Simulation summary

compound; space group; method; remark; ΔH_f [eV atom⁻¹]; observed
HfZrV2Si4; #6; DFT-r2SCAN; doubtful: it includes the strain energy of another functional's geometry; -0.62; -
LiGaSSe; #24; SevenNet-0 (machine-learned potential); -; -0.97; -
arsenous iodide (AsI3); #162; rev-vdW-DF2; -; -0.53; AsI3 (D0_5, trigonal, R-3): formation enthalpy -58.2 kJ/mol, or -0.151 eV/atom (298 K)
BiSb3SeTe5; #44; PET-OMAD-S (machine-learned potential); -; -0.05; -
HfZrSe3Te; #156; DFT (LDA); doubtful: it includes the strain energy of another functional's geometry; -1.24; -
Na2CdGeO4; #25; DFT-PBEsol; -; -1.42; -
Sn2CGe; #8; RPBE+SOC; doubtful: it includes the strain energy of another functional's geometry; 0.56; -
HfSnSe2Te2; #156; rVV10; -; -0.57; -